Simulation summary

RuCp2 adsorbed on aminated monoclinic HfO2(001), with 3.8 bridging NH2 and 3.8 bridging OH per nm², coverage 0.95 per nm², intact by r²SCAN+rVV10 (remark: the surface is metastable, as it has a lower form) -> closest nonbonded contact between adsorbate H and surface Hf 2.82 Å, largest change in d(Ru–C) from the free to the adsorbed molecule 0.011 Å